| Formula | Space group | System | Method | Mean distance to the nearest neighbour [Å] | Shortest distance from Mn to its first shell of neighbours [Å] | Longest distance from Mn to its first shell of neighbours [Å] |
|---|---|---|---|---|---|---|
| cubic intermetallic TaMn4Ru | No. 216 | +2% biaxial strain in the (111) plane, other dimensions held | r2SCAN meta-GGA | 2.466 | 2.321 | 2.415 |